| compound | system | method | remark | ΔΦB,n (> 0 when the effective work function increases) [eV] |
|---|---|---|---|---|
| N vacancy in an O-enriched stack of amorphous Al2O3 between TiN(001) electrodes, 5.2 extra O per nm² | in the electrode, 4.3 Å from interface 1, coordinated by 6 Ti, 8.6×10¹³ cm⁻² | DFT (PBEsol) | one site in one model; only its sign was checked against measurements | -0.02 |